Calculated properties

Task: estimate the DD-PBE0 on HSE06 geometries result for an arsenic–nitrogen defect pair (As(Si)–N(O)) in quartz (silica) (space group P3₂21) (charge -1, spin 1/2, about C1 symmetry, nucleus: Si with 4 O at 1.60 to 1.63 Å, 3.08 Å from the atom with the most spin) (remark: this charge is never the stable one).
Answer: ∫(ρ↑ − ρ↓) dV over the atom's Voronoi cell 0.000 electrons

Task: estimate the HSE06 result for the fluorine-on-oxygen substitutional defect in InGaZnO₄ (amorphous) (O site originally coordinated by Zn (1.91 Å) and three In (2.16, 2.16, 2.29 Å), EF at the CBM, referenced to ½F₂ and ½O₂) (remark: a learned potential made the glass; not checked against measurements; one site in one model).
Answer: energy of formation for charge state +1 -0.73 eV